Calculated properties

the product complex of the gas-phase reaction CoCp2 + SiCl(OSiH3)3 → CoCpCl + Si(OSiH3)3(cyclo[CHCHCHCHCH]), doublet; second reactant: a molecular model of a chloride; surface modeled: silica by ωB97X-D3(BJ) => Si–C distance (bond formed in the reaction) 1.88 Å, Mayer bond order of the new Si–C bond made by the reaction 0.96
Si0.5Ge0.5(100)-(2×1), with one H on each dimer atom, etch step H2O2(g) → H2O (near the surface, with no covalent bond to it) + O (on its neighbour Si and a further Si), with the surface's Si-Si parted (the first reaction of H2O2 near the Ge-Si back bond of (*Si)2(*SiH)GeH), near the site: one Si atom starts bonded to Si at 2.35, Ge at 2.38, Ge at 2.40, Ge at 2.41 Å, 1.22 nm² cell by transition-state theory on HSE06-D3(BJ)//r2SCAN+rVV10 (remark: r2SCAN+rVV10 missed its lab check on barriers; another bond may react more easily; one random arrangement of the alloy) => common logarithm of the reaction frequency per free site in s⁻¹ at 25 °C, gas supplied at 1 Torr -10.3, common logarithm of the reaction frequency per free site in s⁻¹ at 250 °C, gas supplied at 1 Torr -4.8, common logarithm of the reaction frequency per free site in s⁻¹ at 600 °C, gas supplied at 1 Torr -1.7, log10 of the kinetic constant in s⁻¹ for the adsorbed molecule passing over the barrier at 25 °C -4.5, log10 of the kinetic constant in s⁻¹ for the adsorbed molecule passing over the barrier at 250 °C 2.5, log10 of the kinetic constant in s⁻¹ for the adsorbed molecule passing over the barrier at 600 °C 6.3
NbP (space group I41md), free-standing 1.09 nm thick (112) film, 10 atomic layers, unlike faces with the top one Nb-terminated, with 3.4 F atoms/nm² adsorbed in an ordered layer on the top face, 300 K, current along [11-1] by r²SCAN (remark: not checked against measurements; magnetic here, unlike the bulk, perhaps spuriously; functionals differ widely on its moments) => ballistic Landauer conductance per width 1.91 G₀/nm, ballistic Landauer conductance per cross-sectional area G/A 0.135 ×10¹⁵ S/m², ballistic conductance per area normalized to the bulk value 3.83, σ/σ_bulk in the constant relaxation time approximation with τ = τ_bulk 2.12, majority-spin ballistic conductance fraction G_maj/(G_maj + G_min) 61 %, ballistic conductance relative to the clean film along the same crystal direction 0.641
(001) surface of SnF4, reaction Sn* + 4 F* + 3 Hdmae(g) → Sn vacancy + SnF(dmae)3(g) + 3 HF(g) (dmae = 2-dimethylaminoethoxide) at a top Sn atom (originally bonded to 6 F), cell area 1.65 nm² by rev-vdW-DF2//r2SCAN+rVV10 (remark: r2SCAN+rVV10 missed its lab check on which materials etch) => overall reaction energy per removed atom 2.63 eV
pristine GaN(10-10), surface Ga atom (bonded to 3 N, and to F of the adsorbate; 0.1 Å above the adsorbate-free surface's top heavy atom; one of 2 alike) beside reacted SF6 (split into F3S (on N), F (on N) and 2 × F (on Ga)), coverage 1.01 × 10¹⁴ cm⁻² by r2SCAN ΔSCF on r2SCAN+rVV10 geometries (remark: its lab check passed, but had no case like this; other products may be lower) => Ga 2p3/2 binding energy shift relative to the substrate peak 0.43 eV, initial-state Ga 2p3/2 chemical shift referenced to the substrate signal -0.11 eV, Ga 2p3/2 XPS shift due to final-state effects, measured from the substrate's own peak 0.54 eV
bare Al(111), band of the C-O stretch of CO bonded to Al (mixed with the C-O stretch of CO bonded to Mo; one mode per cell) at the reacting site after the step Mo(CO)6 → Mo(CO)5* + CO*, 1.1 nm² cell by rev-vdW-DF2 (remark: such values missed their lab check in r2SCAN+rVV10; the product may have lower forms) => harm. freq. 1983 cm⁻¹
β-ZrF4(100) with one added ZrF4 unit, reaction Zr(NMe3)* + 4 F* → ZrF4(NMe3)(g) at the added Zr atom (originally bonded to 6 F), cell area 1.54 nm² by r2SCAN+rVV10 (remark: not checked against measurements) => desorption energy of the etching product 2.38 eV
calcium oxide (CaO) (space group #225), pure shear stress on the (111) plane in the [11-2] direction by r²SCAN (remark: not checked against measurements; approximate; only a few wavevectors were tested) => ideal strength (true stress, limited by phonon instability) 15.2 GPa, engineering shear strain γ at first instability 19.2 %
α-alumina, defect pair of a N atom occupying an O lattice site and a Ca atom occupying an Al lattice site, charge 0, atom: Ca with 5 O at 2.10 to 2.42 Å and 1 N at 2.21 Å, part of the defect by HSE06 ΔSCF on r2SCAN geometries (remark: such values missed their lab check, which had only other elements) => Ca 2p binding energy minus that of calcium substituting for aluminum in charge state -1 1.15 eV
amorphous oxide with a metal composition of In:Ga:Zn = 5:1:3, O atom (bonded to 1 In, 1 Ga and 1 Zn; 2.70 Å from the defect) at an O vacancy holding one H (charge -1; as H on metal; the missing O was bonded to 4 In; nearest metals In at 1.7 Å, In at 1.8 Å, In at 2.2 Å, In at 2.4 Å and Zn at 3.2 Å) by r²SCAN (remark: not checked against measurements; a learned potential made the glass; it may ionize in a larger cell; metals trap two of the electrons, and in HSE06 such forms are almost never as stable as charge +1; without the cell's charged background, about 0.2 eV higher per unit of positive charge; with the core hole its sign may differ) => initial-state O 1s core-level binding energy shift relative to the O average in the defect-free film -0.56 eV, initial-state oxygen 1s core-electron binding energy minus that of the same atom without the defect 0.08 eV
thermal ALD of Ni2Al3 on Al-terminated Ni2Al3(10-11) from Ni(iPr-amd)2, then Al(N(CH3)2)3, then H2, doses: 10 Pa for 2 s then 100 Pa for 10 s then 100 Pa for 10 s, with 5 s purges, iPr-amd: N,N'-diisopropylacetamidinate by a mean-field microkinetic model on r2SCAN+rVV10//rev-vdW-DF2 (worse than guessing on published processes) (remark: this model missed its lab check; the precursor already loosens a ligand as it lands; the model has no sink for the precursor's carbon, so any that stays limits growth; saturation is unsure, as dense layers rebuild the surface; no growth of Ni2Al3, with solid AlN favoured; that may be false, as this functional puts deposition too far uphill) => net Al growth per cycle at 100 °C 0.00 atoms/nm², net Ni growth per cycle at 100 °C 0.0070 atoms/nm², net Al growth per cycle at 200 °C 0.00 atoms/nm², net Ni growth per cycle at 200 °C 0.00 atoms/nm², net Al growth per cycle at 300 °C 0.00 atoms/nm², net Ni growth per cycle at 300 °C 0.012 atoms/nm²
Cp loss from adsorbed molybdenocene dihydride, MoH2Cp2* → MoH2(Cp)* + (Cp)*, on H-precovered Mo(110) (11.4 H per nm²), A = 1.75 nm² by harmonic transition-state theory on rev-vdW-DF2 (remark: this method missed its lab check on clean surfaces' barriers; an adsorbate's ring lies on the surface, and has nearly left its metal; an adsorbed state may be short-lived; may be too fast, as any rise to the separated fragments isn't counted) => 200 °C forward rate constant, log10(k/s⁻¹) 10.3, 300 °C forward rate constant, log10(k/s⁻¹) 10.7, 400 °C forward rate constant, log10(k/s⁻¹) 11.0
trinickel silicide (Ni3Si) (space group #221), vacancy-mediated Pd diffusion, Ni sublattice, paired with V_Ni, rich limits at the elemental references or the onset of spontaneous vacancy formation, other compounds not considered by PBEsol on r2SCAN geometries (remark: the same calculation in r2SCAN missed its lab check; an upper bound; diffusion in real samples may be far faster) => Q with thermal equilibrium vacancies (Ni-rich limit) 2.75 eV, Q with thermal equilibrium vacancies (Si-rich limit) 2.04 eV
gaseous TaCl3, name: tantalum trichloride by binary-encounter-Bethe (BEB) theory on G0W0 levels//ωB97X-D3(BJ) (remark: not checked against measurements; a ground state's spin is unsure; spin-contaminated) => peak electron-impact total ionization cross section (TICS) 15.2 Å², electron ionization (EI) cross-section peak energy 66 eV
monoclinic gallium oxide, defect pair of a Si atom occupying a Ga lattice site and a Be atom occupying a Ga lattice site, lowest-energy configuration for each charge state by r²SCAN (remark: the supercell may bias an open shell's anisotropy; not checked against measurements) => lowest principal value of the elastic dipole tensor for q = +1, EF = E_VBM (positive = expansive) -14.7 eV, intermediate principal component of the defect elastic dipole in charge state +1, Fermi energy at the valence-band maximum, positive for a defect that expands the host -14.3 eV, largest principal value of the elastic dipole tensor in charge state +1 with the Fermi level at the VBM (positive for lattice expansion) -11.2 eV
nitrogen vacancy near the interface of silicon (001) with Si3N4, Δz = 0.5 Å into Si from interface 2, site with coordination 3 (all Si) by TASK (remark: one site in one model; shallow levels aren't counted; the carrier is trapped on other atoms nearby; its rebonding leaves an atom further out short of a bond) => preferred charge state for a Fermi level at the Si valence-band edge 0.00 e
ferroelectric lithium tantalate (space group #161), Ni atom occupying a Ta lattice site, optimal growth conditions for doping, Ni at -1.31 eV and Ta at -8.51 eV on a chemical-potential scale where the pure elements are 0 by r2SCAN with HSE06 band edges (remark: a lower state may be missing; not checked against measurements) => energy of formation for net charge -5 with the electron chemical potential at the VBM 21.34 eV
calcium-doped ZrO2, antipolar orthorhombic phase (Pbca), 6.25% of cation sites doped, 3.12% of oxygen sites vacant as compensation, epitaxially strained to the (001) plane of the polar phase at -2% biaxial strain, in its own lowest-energy orientation, single Zr30Ca2O62 SQS by r2SCAN+rVV10 (remark: not checked against measurements; the monoclinic phase is strongly distorted) => relative energy ΔE (vs. monoclinic film) -47.5 meV per formula unit
ferroelectric Pca2_1 Hf0.5Zr0.5O2(001) film sandwiched between Mo(110) electrodes under short-circuit conditions, 8 cation planes thick, ordered alloy, bcc Mo strained to fit the film, single domain, polarization counted from cubic fluorite, with In in place of all the outermost cations and 1/2 O removed for each outermost cation at its top interface, polarized toward the top interface by r2SCAN+rVV10 (remark: not checked against measurements) => bulk-averaged out-of-plane polar cation–anion offset Δz_bulk 0.29 Å
rutile SnO2 (space group P42/mnm), In on Sn's site next to N on O's site, charge +4, C1 symmetry by PBEsol at r2SCAN's lattice => average distance between the defect N atom and 2 neighboring O atoms 1.271 Å
a-SiO2/β-Ga2O3(-201), O vacancy (charge 0; 1.3 Å into the amorphous SiO2 from the interface; nearest its centre are O at 1.8 Å, Si at 2.6 Å and O at 2.6 Å) in a stack by PBEsol on HSE06 geometries (remark: atoms' shifts narrowly missed their lab check; one small model of the interface) => initial-state O 1s BE shift due to the defect for the atom with the higher of 2 distinct values 3.7 Å from its center 0.12 eV, change in initial-state Si 2p binding energy caused by the defect at one atom 3.9 Å from its centre 0.02 eV, change in initial-state O 1s binding energy caused by the defect at one atom 3.9 Å from its centre 0.04 eV, defect-induced initial-state Ga 2p binding-energy shift averaged over 2 atoms 4.0 Å from the defect center -0.04 eV
Al0.67Sc0.33N in the zinc blende structure with zinc occupying 2.08% of the cation sites and oxygen 2.08% of the anion sites, relaxed lattice parameters and positions (zero stress), one Al31Sc16ZnN47O SQS, no configurational averaging by r2SCAN+rVV10 => effective CN of N 3.8, average first-shell bond length of N 1.950 Å, effective CN of O 3.3, average first-shell bond length of O 1.974 Å
wurtzite-phase Al0.67Sc0.33N(0001) layer between two molybdenum (110) contacts held at the same potential, 8 cation planes thick, ordered alloy with zigzag chains of the rarer cation, bcc Mo strained to fit the film, single domain, with Ti in place of the metal of the electrode's first plane at its top interface, polarized away from the top interface, at the interface that the polarization points away from by r2SCAN+rVV10 (remark: not checked against measurements) => area-normalised count of contacts from film scandium to electrode titanium 15.7 per nm², minimum distance between Sc in the film and Ti in the electrode 2.72 Å, average Sc–Ti contact length (Sc in the film, Ti in the electrode) 3.26 Å
otherwise H-terminated Si(110), band of the Si-H stretch of SiH bonded to three Si (mixed with the As-H stretch of AsH2 bonded to Ge; 2 modes per cell) at the reacting site after the step AsH3(g) → AsH2* + H* (at two bonded surface atoms (bare Ge and bare Ge)), simulation cell of 1.3 nm² by GGA-PBEsol (remark: not checked against measurements; the product may have lower forms) => IR intensity per cell with the field normal to the surface 6.6 km/mol